DFT results

HISS run on Ti2Nb3Ru5 [P4/mmm] finished: calculated band gap = 0.00 eV